r2SCAN meta-GGA predicts that the neutral Mg vacancy (V_Mg) (site 2 of 3) in ZnMg5 (No. 123) (zinc-rich, 54 atoms/cell) (remark: doubtful) has a defect formation energy of 1.01 eV.
optB88-vdW gives a neutral Sr vacancy in SrAl (Cmcm) (32-atom cell, Al-rich) (remark: doubtful: it includes the strain energy of another functional's geometry) a defect formation energy of 0.76 eV.
PET-OMat-S (machine-learned potential) predicts that neutral antisite Cu on the S sublattice (Cu_S) in HgCuSI (No. 33) (32-atom supercell, referenced to the pure elements) has a defect formation energy of 1.55 eV.
HSE06 hybrid DFT gives neutral antisite Ge on the Si sublattice (Ge_Si) (site 2 of 2) in ordered TiPtGe0.4Si0.6 (No. 44) (30-atom supercell, referenced to the pure elements) (remark: doubtful: it includes the strain energy of another functional's geometry) a defect formation energy of 0.21 eV.
MACE-MPA-0 (machine-learned potential) gives the neutral As vacancy (V_As) in NiCa6As2 (No. 189) (27-atom supercell, referenced to the pure elements) a defect formation energy of 3.46 eV.
GGA-PBEsol predicts that the neutral Zr vacancy (V_Zr) in ZrTi2CrN4 (No. 123) (32-atom supercell, referenced to the pure elements) has a defect formation energy of 4.54 eV.
HSE06 hybrid DFT gives the neutral Pd vacancy (V_Pd) in Pd2Mg4Sr (No. 136) (28-atom supercell, referenced to the pure elements) (remark: doubtful: it includes the strain energy of another functional's geometry) a defect formation energy of 2.12 eV.
HSE06+D3(BJ) gives the neutral Hf vacancy (V_Hf) (site 2 of 2) in SnHf2S4Se2 (No. 8) (27-atom supercell, referenced to the pure elements) (remark: doubtful: it includes the strain energy of another functional's geometry) a defect formation energy of 7.25 eV.
DFT-LDA gives a neutral H interstitial in Na2Nb2Se3S (P3m1) (32-atom cell, from the pure elements) (remark: doubtful: it includes the strain energy of another functional's geometry) a defect formation energy of 0.33 eV.
HSE06 hybrid DFT gives neutral H in an interstitial position (H_i) in uranium borocarbide (No. 63) (24-atom supercell, referenced to the pure elements) (remark: doubtful: it includes the strain energy of another functional's geometry) a defect formation energy of 0.34 eV.
HSE06 hybrid DFT gives a neutral Ge vacancy (site 13 of 13) in SnGe13 (R3m) (42-atom cell, Sn-rich) (remark: doubtful: the cell isn't fully relaxed) a defect formation energy of 1.36 eV.
PET-MAD-S 1.6 (machine-learned potential) gives a neutral Ga-on-P antisite (site 2 of 2) in InGa7P2As6 (P1) (32-atom cell, from the pure elements) a defect formation energy of 2.20 eV.
r2SCAN meta-GGA gives the neutral Pd vacancy (V_Pd) (next to 8 Au and 4 Pd) in CuAu4Pd3 (No. 12) (32-atom supercell, referenced to the pure elements) a defect formation energy of 0.94 eV.
r2SCAN+SOC predicts that neutral antisite Pt on the Sc sublattice (Pt_Sc) in Ga5PtSc3 (No. 189) (27-atom supercell, referenced to the pure elements) (remark: doubtful: it includes the strain energy of another functional's geometry) has a defect formation energy of 2.32 eV.
HSE06 hybrid DFT gives neutral H in an interstitial position (H_i) in GaMnInF6 (No. 149) (27-atom supercell, referenced to the pure elements) (remark: doubtful: it includes the strain energy of another functional's geometry) a defect formation energy of 2.82 eV.
GGA-PBEsol predicts that the neutral N vacancy (V_N) in hafnium nitride (No. 194) (hafnium-rich, 36 atoms/cell) has a defect formation energy of -0.07 eV.
optB86b-vdW predicts that a neutral La vacancy in La3Y5S8 (R-3m) (32-atom cell, from the pure elements) (remark: doubtful: it includes the strain energy of another functional's geometry) has a defect formation energy of 1.98 eV.
PET-OMAD-S (machine-learned potential) predicts that the neutral Mo vacancy (V_Mo) (next to 6 Mo and 2 Ti) in Mo3Ti (No. 65) (molybdenum-rich, 36 atoms/cell) has a defect formation energy of 3.26 eV.
HSE06 hybrid DFT gives a neutral Zn vacancy (8-fold site) in La3Ag5Zn6 (C2/m) (28-atom cell, from the pure elements) (remark: doubtful: it includes the strain energy of another functional's geometry) a defect formation energy of 1.21 eV.
PBEsol+D3 gives a neutral Ga-on-Al antisite in In2GaAlAs4 (R3m) (32-atom cell, from the pure elements) (remark: doubtful: it includes the strain energy of another functional's geometry) a defect formation energy of 0.26 eV.
HSE06 hybrid DFT predicts that a neutral Xe interstitial in Cs2GeSe4 (P-1) (28-atom cell, from the pure elements) (remark: doubtful: it includes the strain energy of another functional's geometry) has a defect formation energy of 1.37 eV.
DFT-LDA predicts that a neutral native Se interstitial (Se_i) in Y4LaSe5 (No. 166) (30-atom supercell, referenced to the pure elements) (remark: doubtful: it includes the strain energy of another functional's geometry) has a defect formation energy of 0.34 eV.
TPSS predicts that neutral antisite Cu on the Rh sublattice (Cu_Rh) in AlCuPdRh (No. 216) (32-atom supercell, referenced to the pure elements) (remark: doubtful: it includes the strain energy of another functional's geometry) has a defect formation energy of 0.79 eV.
r2SCAN meta-GGA gives a neutral Ga vacancy (site 1 of 2) in Ga4Al4PAs7 (R3) (32-atom cell, from the pure elements) a defect formation energy of 3.33 eV.
r2SCAN meta-GGA gives neutral O in an interstitial position (O_i) in InCrHf2 (No. 123) (32-atom supercell, referenced to the pure elements) a defect formation energy of -2.24 eV.
GGA-PBEsol predicts that neutral antisite Co on the Nb sublattice (Co_Nb) in L21 AlCo2Nb (32-atom supercell, referenced to the pure elements) has a defect formation energy of 1.43 eV.
r2SCAN+D3(BJ)+SOC predicts that neutral antisite Ir on the Sc sublattice (Ir_Sc) in Ir9ZrSc2 (No. 123) (24-atom supercell, referenced to the pure elements) (remark: doubtful: it includes the strain energy of another functional's geometry) has a defect formation energy of 2.41 eV.
r2SCAN+rVV10 gives neutral antisite vanadium on the Nb sublattice (site 4 of 4) in Co2VNbGe2 (No. 6) (48-atom supercell, referenced to the pure elements) a defect formation energy of 0.48 eV.
r2SCAN+SOC predicts that neutral antisite Pt on the Si sublattice (Pt_Si) (4-fold site) in Pt4Sr2Si3 (No. 5) (36-atom supercell, referenced to the pure elements) (remark: doubtful: it includes the strain energy of another functional's geometry) has a defect formation energy of 1.18 eV.
HSE06 hybrid DFT predicts that a neutral As vacancy (6-fold site) in TaAs2 (C2/m) (36-atom cell, Ta-rich) (remark: doubtful: it includes the strain energy of another functional's geometry) has a defect formation energy of 2.27 eV.
WC predicts that the neutral Na vacancy (V_Na) in RuNa2F6 (No. 162) (27-atom supercell, referenced to the pure elements) (remark: doubtful: it includes the strain energy of another functional's geometry) has a defect formation energy of 3.32 eV.
HSE06 hybrid DFT predicts that a neutral O vacancy in BaIrPtO6 (P312) (27-atom cell, from the pure elements) (remark: doubtful: it includes the strain energy of another functional's geometry) has a defect formation energy of 2.46 eV.